Computed values

Mg substituting for Si at the (114)[1-10] symmetric tilt grain boundary in C11b WSi2 (substituting on the most open Si site, one solute atom per 0.82 nm²) was studied in r2SCAN (remark: not checked against measurements), where its segregation energy from a substitutional site in bulk WSi2 (negative if bound) equals -0.31 eV.

Cu in place of Si at the WSi2(110) (tetragonal) / TaN(0001) (WC-type, Ta-terminated) coincidence interface (areal solute density 1/0.71 nm⁻², commensurate 4:9 surface cells, θ = 0.2°, ε(TaN) = 3.1%, 2.3%) was studied in PBEsol (remark: not checked against measurements; an idealized interface, with no sites tried inside the TaN), where its segregation energy from a substitutional site in bulk WSi2 (negative if bound) (most stable site) equals -0.58 eV.